Computed values

- CH3O(a) → HCHO(a) + H(a) on the Si-terminated (111) face of NiSi2: harmonic transition-state theory on RPBE//rev-vdW-DF2 (remark: the barrier may be too low, as DFT didn't follow the whole path) decadic logarithm of the forward rate coefficient in s⁻¹ at 200 °C -5.6, decadic logarithm of the forward rate coefficient in s⁻¹ at 300 °C -2.5, decadic logarithm of the forward rate coefficient in s⁻¹ at 400 °C -0.2, common logarithm of the rate constant of the back reaction in s⁻¹ per site, at 300 °C and unit coverages 4.8
- 8-formula-unit SrTiO3 perovskite supercell with 4 Ca substituted for Sr, one quasi-random cell, (001) film at +3% biaxial strain, space group Pm: LDA (remark: not checked against measurements; for one orientation of the dopants) mean in-plane stress (positive for tension) 5.9 GPa
- a-Si3N4 slab terminated by NH2 (4.3 nm⁻²) and NH (4.3 nm⁻²), (diethylamino)trimethylsilane adsorbed, 1.16 nm² periodic slab, gas held at 10 Pa: transition-state theory on HSE06-D3(BJ)//r²SCAN+rVV10 (remark: not checked against measurements; one patch of a glass that a learned potential made; the slab has a lower form) log10 of the equilibrium site occupancy (fraction of sites) by the intact molecule at 250 °C, neglecting reactions -6.5
- AlClF(a) → AlF(a) + Cl(a) on the Al-terminated (110) face of Al3Ti: harmonic transition-state theory on r²SCAN+rVV10//rev-vdW-DF2 (remark: the same calculation in rev-vdW-DF2 missed its lab check on barriers) decadic logarithm of the forward rate coefficient in s⁻¹ at 200 °C 7.3, decadic logarithm of the forward rate coefficient in s⁻¹ at 300 °C 8.3, decadic logarithm of the forward rate coefficient in s⁻¹ at 400 °C 9.0, common logarithm of the rate constant of the back reaction in s⁻¹ per site, at 300 °C and unit coverages 12.1
- Cl–H bond cleavage in adsorbed HCl, leaving Cl* and H*, on RuAl(100) with Al termination: RPBE//rev-vdW-DF2 (remark: not checked against measurements) ΔE of reaction with adsorbates at infinite separation -1.82 eV
- CH2C(CH2)OH adsorbate on Ir(111): rev-vdW-DF2 (remark: this method missed its lab check) energy of formation from CH4(g), H2O(g) and H2(g) 2.04 eV
- rs-AlN with 4.17 cation% In, unstressed, disorder represented by a single Al46In2N48 quasirandom cell: HSE06 on r²SCAN+rVV10 geometries (remark: this method missed its lab check) calculated electronic band gap (counting any defect levels) 5.79 eV
- gas-phase reaction SiCl3OCH(CH3)2 → CH3CHCH2 + SiCl3OH: ωB97M-V//PBE0-D3(BJ) (remark: this method missed its lab check on main-group barriers) activation enthalpy ΔH‡ at 298 K, one step 219.8 kJ mol⁻¹
- initially bare wurtzite ZnO(10-10), after adsorbing 4.5 HCl per nm², 1.34 nm² cell: r²SCAN+rVV10 mean net atomic charge (Bader) before modification, surface O that gains 1 added H neighbors -1.24 e, avg. Bader partial charge, surface O carrying 1 added H, after modification -1.26 e, mean interatomic distance, prior to modification, along the O–Zn back bonds that stay intact, for surface O binding 1 added H 1.885 Å, ⟨d(O–Zn)⟩ of the intact back bonds after modification for surface O bonded to 1 of the added H atoms 2.031 Å
- HfO2:Ga (Pca2₁, 18.8% cation-site substitution, 4.69% of O sites vacant for charge balance), unstressed, disorder represented by a single Hf26Ga6O61 quasirandom cell: r2SCAN (remark: not checked against measurements) bulk modulus (Voigt–Reuss–Hill average) 172 GPa, shear modulus (Voigt–Reuss–Hill average) 84 GPa
- zinc-blende InP [F-43m], Au on In's site, charge -2: r2SCAN distance of the gold atom from its nominal lattice position 0.00 Å
- hydroxylated α-cristobalite SiO2(101) (4.9 OH/nm², single silanols), etch step (*O)3ZrF + H2O(g) → (*O)2ZrF(OH)···*OH (H2O adding across the Zr-O back bond; Zr in place of the reacting Si atom), 1.63 nm² surface cell: transition-state theory on HSE06-D3(BJ)//r²SCAN+rVV10 (remark: r2SCAN+rVV10 missed its lab check on barriers) log₁₀ of the barrier-crossing rate (s⁻¹ per free site) from the gas phase at 250 °C and 1 Torr 3.7, log₁₀ of the barrier-crossing rate (s⁻¹ per free site) from the gas phase at 600 °C and 1 Torr 3.2, log10 of the forward rate constant (s⁻¹) at 25 °C, starting from the adsorbed reactant 0.7, log10 of the forward rate constant (s⁻¹) at 250 °C, starting from the adsorbed reactant 6.0, log10 of the forward rate constant (s⁻¹) at 600 °C, starting from the adsorbed reactant 8.8
- InGaZnO4 in a low-density amorphous state at 4.75 g/cm³, O atom (bonded to 1 Ga and 2 Zn; 3.87 Å from the defect) at interstitial H (charge -1; as H on metal; nearest metals Ga at 1.6 Å, Ga at 2.0 Å, Ga at 2.8 Å, Zn at 3.3 Å and In at 3.4 Å): r2SCAN (remark: not checked against measurements; a learned potential made the glass; usually not the lowest form at this charge; without the cell's charged background, about 0.2 eV higher per unit of positive charge; with the core hole its sign may differ) initial-state ΔBE(O 1s) vs. the O mean in the defect-free film -0.16 eV, O 1s binding energy shift in the initial-state approximation, relative to the same atom without the defect -0.08 eV
- H-passivated Si0.75Ge0.25(001)-2×1, except at the reaction site, pseudomorphic to Si with −1.0% in-plane strain, reaction SiHCl3(g) → SiHCl2* + Cl* (dissociative adsorption; SiHCl2 goes to the Ge atom and Cl to the Si atom) at the two atoms of one dimer (bare Si and bare Ge), 2.36 nm² surface cell: rev-vdW-DF2//r²SCAN+rVV10 (remark: r2SCAN+rVV10 missed its lab check on barriers; one random arrangement of the alloy) activation barrier relative to the adsorbed state 0.29 eV, E_TS relative to separated reactants -0.08 eV, barrier for the reverse reaction 1.84 eV, overall activation energy, largest rise from any state to a later one 0.29 eV
- Mg1 O1 [#225], Y_Mg, defects of charge +1 at 1 × 10²⁰ cm⁻³, no scattering by free electrons or holes: r²SCAN + T-matrix and Boltzmann transport (remark: this method missed its lab check on dopants that give free carriers) average defect scattering rate of 2 THz phonons from mass contrast alone 0.88 ns⁻¹, average defect scattering rate of 3 THz phonons from mass contrast alone 7.9 ns⁻¹, average defect scattering rate of 4 THz phonons from mass contrast alone 76 ns⁻¹, average defect scattering rate of 6 THz phonons from mass contrast alone 110 ns⁻¹, average defect scattering rate of 8 THz phonons from mass contrast alone 32 ns⁻¹, average defect scattering rate of 12 THz phonons from mass contrast alone 20 ns⁻¹
- a-Al2O3 with F coverage of 7.2 nm⁻², C atom (bonded to 2 H, C and S) of intact adsorbed EtSH, adsorption density 0.90 nm⁻²: r²SCAN on r²SCAN+rVV10 geometries (remark: one small patch, and a learned potential made the glass; the surface is metastable, as it has a lower form; a bond of the surface opens) ground-state partial charge on C from Bader analysis -0.09 e, Bader charge on core-ionised C, counting the hole's positive charge -1.09 e, number of electrons gained by the adsorbate on core-hole formation from Bader analysis, which overestimates the charge transfer 0.10